Crystal	Symmetry	System	Method	Remark	Result
singly charged C<sub>5</sub>HF<sub>6</sub>O<sub>2</sub> anion in the aqueous phase	-	singlet; ligand, in any protonation state: hexafluoroacetylacetonate	B3LYP-D4/C-PCM with no outer waters	-	highest ν<sub>harm</sub> 3231 cm^-1
non-crystalline In–Ga–Zn oxide with [In]:[Ga]:[Zn] = 2:1:1	-	Ga atom (bonded to 4 O; 3.73 Å from the defect) at interstitial H (charge +1; as a hydroxyl; nearest metals Zn at 2.6 Å, In at 2.6 Å, In at 2.6 Å, Zn at 3.0 Å and Ga at 3.0 Å)	HSE06 on r2SCAN geometries	such values missed their lab check; a learned potential made the glass	quadrupole interaction constant C_Q of the ⁷¹Ga nucleus -18.1 MHz
clean Ge(001)-(2×1) with a top layer of Si	-	reaction SiH2Cl2(g) → SiHCl2* + H* (dissociative adsorption) at the two atoms of one dimer (bare Si and bare Si), A = 2.56 nm² per surface cell	transition-state theory on HSE06-D3(BJ)//r2SCAN+rVV10	r2SCAN+rVV10 missed its lab check on barriers	log₁₀ of the rate of crossing the barrier from the gas, per free site, in s⁻¹, at p = 1 Torr and T = 300 °C 4.0; log₁₀ of the rate of crossing the barrier from the gas, per free site, in s⁻¹, at p = 1 Torr and T = 400 °C 3.6; log₁₀ of the rate of crossing the barrier from the gas, per free site, in s⁻¹, at p = 1 Torr and T = 500 °C 3.3; common logarithm of the rate constant in s⁻¹ for the adsorbed reactant to cross the barrier at 300 °C 10.1; common logarithm of the rate constant in s⁻¹ for the adsorbed reactant to cross the barrier at 400 °C 10.4; common logarithm of the rate constant in s⁻¹ for the adsorbed reactant to cross the barrier at 500 °C 10.7
single Mo adatom on Mo(110) with 25% of the surface-layer atoms replaced by Mn	-	-	transition-state theory on r2SCAN+rVV10 with PBEsol's prefactor	not checked against measurements; the added element's arrangement is assumed	adatom hop rate per path along the easy diffusion direction at 25 °C 400000 s⁻¹; adatom hop rate per path along the easy diffusion direction at 100 °C 9.2e+06 s⁻¹; adatom hop rate per path along the easy diffusion direction at 250 °C 3.2e+08 s⁻¹; adatom hop rate per path along the easy diffusion direction at 400 °C 2.3e+09 s⁻¹
CH<sub>3</sub>NHCH(ads) → CH<sub>3</sub>NHC(ads) + H(ads) on the Ni(111) surface	-	-	optB88-vdW//rev-vdW-DF2	the same calculation in rev-vdW-DF2 missed its lab check	activation energy from the adsorbed reactant 0.23 eV
aqueous conversion of [Fe(NH2OH)(H2O)5]³⁺ (octahedral, sextet, ligand bound by 1 O on N, protonated at amine N) to [Fe(NH2OH)(H2O)6]³⁺ (capped octahedral, sextet, ligand bound by 1 O on N, protonated at amine N)	-	balanced by liquid water; ligand, in any protonation state: hydroxylamine	ωB97M-V/SMD//B3LYP-D4 with no outer waters	not checked against measurements	standard Gibbs energy difference (products − reactants) at 25 °C 42.2 kJ mol⁻¹
hydroxylated (-111) face of monoclinic-phase HfO<sub>2</sub> with singly coordinated OH at 2.3 nm⁻² and bridging OH at 2.3 nm⁻²	-	band of the symmetric C-H stretch of CH3 bonded to C (one mode per cell) at the reacting site after the step OH* + EtSH → SEt* + H2O, in-plane cell area of 1.3 nm²	r2SCAN+rVV10	not checked against measurements; the product may have lower forms	absolute IR intensity A per cell (E-field perpendicular to the surface) 1.7 km/mol
BN	F-43m, cubic	Si<sub>N</sub>, defect density 1e20 cm-3, +2 charge state, 3 unpaired spins, electron-phonon scattering not included	HSE06 (partly with r2SCAN force constants) + T-matrix and Boltzmann transport	the same calculation in r2SCAN missed its lab check on dopants that give free carriers; leaves out scattering by the defect's spin or reorientation; from a small supercell, whose images affect the defect strongly	lattice thermal conductivity κ<sub>L</sub> at 300 K in the mass-only approximation for defect scattering 648 W m-1 K-1
Ca:ZrO<sub>2</sub> in the antipolar Pbca phase, 3.12 cation% Ca, with compensating V_O on 1.56% of O sites	-	polar-phase (111) in-plane lattice, ε<sub>∥</sub> = +2%, this phase in its lowest-energy epitaxial orientation, single quasirandom Zr<sub>31</sub>CaO<sub>63</sub> supercell	HSE06 on r2SCAN+rVV10 geometries	not checked against measurements	HOMO energy relative to the polar Pca2_1 film, anion-aligned -0.06 eV; CBO with respect to the polar Pca21 film, aligned at the anions 0.12 eV
Mg/Ti co-substituted wurtzite AlN with cation-site fractions of 8.33% Mg and 8.33% Ti	-	(0001) thin film under -3% biaxial strain, one quasirandom Al<sub>40</sub>Mg<sub>4</sub>Ti<sub>4</sub>N<sub>48</sub> supercell	DFT (PBEsol)	not checked against measurements	lattice parameter a 3.061 Å; lattice parameter c 5.093 Å
non-crystalline InGaZnO<sub>4</sub>	-	O atom (neighbours Zn at 2.04 Å (which has 4 O), In at 2.11 Å (4 O), In at 2.16 Å (5 O), In at 2.22 Å (6 O); 3.15 Å from the defect) at an O vacancy (charge +1; the missing O was bonded to 1 In and 2 Ga; nearest metals Ga at 2.2 Å, In at 2.3 Å, Ga at 2.9 Å, In at 2.9 Å and Zn at 3.6 Å)	DFT (r2SCAN)	not checked against measurements; a learned potential made the glass; this form is never the stable one in HSE06	contact hyperfine parameter for O-17 -43.6 MHz; principal ¹⁷O hyperfine coupling constant of smallest magnitude -33.0 MHz; intermediate-magnitude principal value of the ¹⁷O hyperfine tensor -33.2 MHz; largest-magnitude principal component of the oxygen-17 hyperfine interaction -64.5 MHz
bare TiN(100)	-	surface Ti atom (bonded to H and 5 N; 0.1 Å below the adsorbate-free surface's top heavy atom) beside intact adsorbed SiH(NMe2)3, coverage 0.86 per nm²	RPBE ΔSCF on r2SCAN+rVV10 geometries	its lab check passed, but had no case like this	Ti 2p3/2 binding energy shift relative to the substrate peak 0.00 eV